DFT results

compound & space group & system & functional & ionization potential [eV] \\
\hline
(101)-oriented orthorhombic Bi2SeS2 surface & Immm, #71 & terminated by a half layer of Se over S, from the bulk band edges & r2SCAN+rVV10 & 5.61 \\
Sr3Cr2MoO9 & P-3m1 & (10-11) surface, ending in half a plane of SrO over CrO2, SrO and MoO2, from the bulk band edges & HSE06 & 5.36 \\
Cu2Ga2SeS3 & C2 & (11-1) surface, ending in GaS2 over Cu, from the bulk band edges & HSE06 & 5.93 \\
(001)-oriented double perovskite Ba2GdNbO6 surface & I4/m, #87 & terminated by O over 2 Ba, from the bulk band edges & HSE06 & 4.82 \\
Ba3SrNb2O9 & P-3m1 & (0001) surface, ending in half a plane of Sr over BaO3, from the bulk band edges & r²SCAN & 2.77 \\
(201)-oriented monoclinic Mg4NiO5 surface & C2/m, #12 & terminated by a half layer of Ni over O, from the bulk band edges & r2SCAN+U & 5.11 \\
(11-1)-oriented monoclinic Zn2Si2As3P surface & C2, #5 & terminated by ZnSiAsP over SiAs, from the bulk band edges & HSE06 & 5.53 \\
Na2O2·8H2O & C2/c & (001) surface, ending in OH2 (out of O2H3) over H, from the bulk band edges & HSE06 & 5.99 \\
(01-12)-oriented rhombohedral Sr3MoO6 surface & R-3, #148 & terminated by Sr over 2 O and Sr, from the bulk band edges & r²SCAN & 4.40 \\
(110)-oriented tetragonal Mg2CdZnS4 surface & I-42m, #121 & terminated by CdZnS2 over S, from the bulk band edges & HSE06 & 7.22 \\
(010)-oriented triclinic C4H20MnN4O18V6 surface & P-1, #2 & terminated by O over H and OH2, from the bulk band edges & HSE06 & 6.75 \\
(110)-oriented monoclinic Ag2HgGeTe2Se2 surface & C2, #5 & terminated by a half layer of Hg over Te, from the bulk band edges & HSE06 & 5.41 \\
Ba2Mn2OSe2F2 & I4/mmm & (001) surface, ending in half a plane of Se over Mn2O, from the bulk band edges & r²SCAN & 5.49 \\
(011)-oriented orthorhombic V2O3 surface & Iba2, #45 & terminated by VO2 over V2O2, from the bulk band edges & r2SCAN+U & 4.33 \\
(20-1)-oriented monoclinic Cu3In2GaSe6 surface & C2, #5 & terminated by Se over Cu3In3Se4, from the bulk band edges & r²SCAN & 5.02 \\
Sr3CaO4 & Cmmm & (221) surface, ending in Sr2O2 over SrCaO2, from the bulk band edges & r²SCAN & 3.93 \\
(100)-oriented monoclinic Cu2Nb8O21 surface & C2/m, #12 & terminated by Nb over 2 O, from the bulk band edges & HSE06 & 5.52 \\
(10-10)-oriented hexagonal LaCuO2 surface & P63/mmc, #194 & terminated by CuO2 over 2 La, from the bulk band edges & r²SCAN & 4.88 \\
(110)-oriented zinc-blende MgS surface & - & terminated by MgS over MgS, from the bulk band edges & r²SCAN & 6.81 \\
(110)-oriented orthorhombic Sr2GeSe2S2 surface & Ama2, #40 & terminated by Se over S, from the bulk band edges & r2SCAN+rVV10 & 6.46 \\
(110)-oriented monoclinic EuAl3(BO3)4 surface & C2, #5 & terminated by O over O, B and O, from the bulk band edges & r²SCAN & 7.49 \\
(310)-oriented triclinic In4Sn3O12 surface & P1, #1 & terminated by InO3 over In3Sn2O6, from the bulk band edges & r²SCAN & 7.01 \\
Cs3Nb2Cl9 & P63/mmc & (0001) surface, ending in Cs over 3 Cl, from the bulk band edges & HSE06 & 4.58 \\
(100)-oriented monoclinic Sr2WO5 surface & C2/c, #15 & terminated by Sr over 2 O, from the bulk band edges & HSE06 & 4.39 \\
(101)-oriented tetragonal Ba3Ti2S7 surface & I4/mmm, #139 & terminated by a half layer of S over TiS, S and Ba, from the bulk band edges & HSE06 & 5.72 \\
LiGdCl4 & I41/a & (112) surface, ending in half a plane of Cl over Cl, half a plane of Cl and Cl, from the bulk band edges & HSE06 & 9.08 \\
(01-12)-oriented rhombohedral Rb3Au3Sb2 surface & R-3m, #166 & terminated by a half layer of RbAu over Rb, from the bulk band edges & r2SCAN+rVV10 & 2.94 \\
(11-2)-oriented monoclinic CaCrF5 surface & C2/c, #15 & terminated by F over F, F and Ca2Cr2F4, from the bulk band edges & HSE06 & 8.56 \\
(110)-oriented tetragonal HfTi2Pd4Sb4 surface & I-42m, #121 & terminated by Pd over Ti2Sb2, from the bulk band edges & HSE06 & 4.58 \\
Ru2CrGe & Fm-3m & (111) surface, ending in half a plane of Ru over Cr, from the bulk band edges & r²SCAN & 3.83 \\
(0001)-oriented rhombohedral Ca4GeSi surface & R-3m, #166 & terminated by Ca over Si, from the bulk band edges & HSE06 & 3.13 \\
(110)-oriented chalcopyrite AgInSe2 surface & - & terminated by AgInSe2 over AgInSe2, from the bulk band edges & r2SCAN+rVV10 & 5.60 \\